DFT results

A C atom (bonded to 1 C at 1.56 Å and 3 Si at 1.90 to 1.95 Å; bonded to the added C; 1.1 Å into the 4H-SiC from the interface) at interstitial C (charge -1; spin moment 1 μB; 0.9 Å into the 4H-SiC from the interface) in a stack of SiO2 on 4H-SiC(1-100) was studied in HSE06 (remark: one small model of the interface; includes a wider rearrangement of the stack; atoms move off their sites), where its q_IAO(C) in the ground state equals -0.76 e.